MgAsTe (Pmn2₁, no. 31) by SG4 (remark: doubtful: it relaxed to a cell whose proportions differ from the given one's by over 8%) → cell volume per atom 24.0 Å³ per atom
Ba₂C₂Te (C2/m, no. 12) by HISS → cell volume per atom 31.0 Å³ per atom